Simulation summary

Task: estimate the r2SCAN+rVV10 result for polar orthorhombic (Pca21) Hf₀.₅Zr₀.₅O₂ (epitaxially strained to the (011) plane of the polar phase at 0% biaxial strain, in its own lowest-energy orientation, single Hf₁₆Zr₁₆O₆₄ SQS).
Answer: effective coordination of Hf atoms 6.8, d_mean(Hf), bond length 2.133 Å, effective coordination of Zr atoms 6.8, d_mean(Zr), bond length 2.146 Å, effective coordination of O atoms 3.4 and d_mean(O), bond length 2.138 Å

Q: What does r2SCAN+rVV10 give for sphalerite-type ZnO with Hf occupying 4.17% of the cation sublattice and compensating vacancies occupying 4.17% of it (zero stress, one Zn₄₄Hf₂O₄₈ special quasirandom structure (SQS))?
A: The effective coordination of Hf atoms is 4.4, the d_mean(Hf), bond length is 2.013 Å, the effective coordination of Zn atoms is 4.0, the d_mean(Zn), bond length is 1.963 Å, the effective coordination of O atoms is 3.8 and the d_mean(O), bond length is 1.965 Å.

Task: estimate the r2SCAN+rVV10 result for the antipolar Pbca phase of HfO₂ with 3.12% of anion sites occupied by N and 1.56% of O sites left vacant for charge compensation (pseudomorphic to the polar phase's (001) plane biaxially strained by 0%, adopting its own minimum-energy orientation, Hf₃₂O₆₁N₂ cell).
Answer: effective coordination of Hf atoms 6.8, d_mean(Hf), bond length 2.136 Å, effective coordination of O atoms 3.4, d_mean(O), bond length 2.135 Å, effective coordination of N atoms 3.8 and d_mean(N), bond length 2.117 Å

Task: estimate the r2SCAN+rVV10 result for ferroelectric Pca21-phase HfO₂ with uncompensated V_O (3.12% of O sites) (pseudomorphic to the polar phase's (001) plane biaxially strained by -2%, adopting its own minimum-energy orientation, Hf₃₂O₆₂ cell).
Answer: effective coordination of Hf atoms 6.5, d_mean(Hf), bond length 2.128 Å, effective coordination of O atoms 3.4 and d_mean(O), bond length 2.127 Å

Q: What does r2SCAN+rVV10 give for antipolar orthorhombic (Pbca) HfO2 with Se on 1.56% of the anion sites (stress-free, Hf32O63Se cell)?
A: The effective coordination of Hf atoms is 6.8, the d_mean(Hf), bond length is 2.139 Å, the effective coordination of O atoms is 3.4, the d_mean(O), bond length is 2.136 Å, the effective coordination of Se atoms is 3.5 and the d_mean(Se), bond length is 2.509 Å.

Q: What does r2SCAN+rVV10 give for non-polar orthorhombic (Pbcn) HfO2 with N on 1.56% of the anion sites and H on 1.56% of the anion sites (supercell of Hf₃₂O₆₂NH, σij = 0 for all components)?
A: The effective coordination of Hf atoms is 5.8, the d_mean(Hf), bond length is 2.081 Å, the effective coordination of O atoms is 2.9, the d_mean(O), bond length is 2.081 Å, the effective coordination of N atoms is 3.0 and the d_mean(N), bond length is 2.023 Å.